DFT results

- RaMgPt2 (I4/mcm, No. 140): r²SCAN formation energy from the elements -0.36 eV atom⁻¹